formula, symmetry, functional, result
Li₅BiSi₂O₈, #5, DFT-r2SCAN, hole effective mass at 7 degrees from the direction perpendicular to the ab plane 1.2 m₀; effective mass of holes in the b direction 5.2 m₀; m* of holes at 7° from the a-axis 8.8 m₀
KLiPuCl₅, #15, r²SCAN+U, magnitude of the spin contribution to the plutonium magnetic moment in the presence of SOC 4.56 μB; total spin magnetic moment with spin-orbit coupling 4.86 μB per formula unit